Computed values

According to DFT-HSE06, Y₃LuSi₆N₈O₆ (space group No. 8) has a calculated band gap of 4.08 eV.
At the DFT-PBEsol level, Sc₃In₃GaN₇ (space group No. 160) shows a ΔE_f of -0.83 eV/atom.
According to r2SCAN+rVV10, strontium magnesium niobate (space group No. 164) has a ΔE_f of -3.27 eV/atom.
At the DFT-PBEsol level, cadmium telluride (space group No. 194) shows a calculated band gap of 0.00 eV. As measured, CdTe (F-43m) has a band gap of 1.5 eV (bulk).
According to optB88-vdW, a nanosheet of germanium selenide (in the GeS lattice) (remark: doubtful: it relaxed to a cell whose proportions differ from the given one's by over 8%) has an electron affinity (EA) of 3.82 eV.
At the BLYP level, GeSc₂SeTe₃ (space group No. 44) ((100) plane strained biaxially by -1.5%) shows a calculated band gap of 0.22 eV.
According to DFT-r2SCAN, MgCdZn8Se10 (space group P3m1) has a lattice parameter a of 4.047 Å, a unit-cell parameter c of 33.37 Å, a density of 5.085 g cm⁻³, a mean nearest-neighbor separation of 2.468 Å, a smallest first-neighbour distance of selenium of 2.446 Å and a distance from selenium to the furthest atom in its first coordination sphere of 2.644 Å.
According to PBE0@PBE, LiBeAs (space group No. 129) ([100] axis strained by +2%, remaining dimensions unchanged) has a calculated band gap of 2.12 eV.
At the MEAM (force field) level, MnCo₄Ni₃ (space group No. 115) shows a VRH shear modulus G of 79.40 GPa, an isotropic Young's modulus in the Voigt–Reuss–Hill (VRH) scheme of 209.3 GPa, an elastic stiffness constant C11 of 271.3 GPa, an elastic stiffness constant C12 of 152.9 GPa, an elastic stiffness constant C13 of 152.4 GPa and an elastic stiffness constant C33 of 264.8 GPa.
According to DFT-PBE, CuFeBr₄ (space group No. 65) has a magnetic moment of 0.71 Bohr magnetons per atom.
According to B3LYP, In₃GaTe₂Se₂ (space group No. 156) ((0001) plane strained biaxially by +2%) (remark: doubtful: the step to a band edge, which was taken from another method's bands, may not hold here) has a calculated direct gap E_g,dir of 0.370 eV.
At the MACE-MPA-0 (machine-learned potential) level, KLaMoO₄ (space group No. 129) shows a V/N of 15.8 Å3/atom.
At the r2SCAN+rVV10 level, GST124 (space group No. 160) shows a calculated band gap of 0.25 eV.
At the DFT-PBEsol level, silver chromite (space group No. 12) ((010) plane strained biaxially by +1.5%) shows a max. atomic spin moment m_s of 2.646 μB, an energy difference ΔE with respect to the unstrained lattice of 5.069 meV per atom and a mean in-plane normal stress in the tension-positive convention of 4.912 GPa.
According to DFT-PBE, beta-PtTi (remark: without LO-TO splitting) has a maximum zone-center phonon frequency (no LO-TO splitting) of 137 1/cm.
At the PBE0 level, Zn₂SeTe (space group No. 160) shows a calculated direct gap E_g,dir of 1.942 eV. In the lab, ZnSe0.5Te0.5 (alloy, F-43m) shows a band gap of 2.3 eV.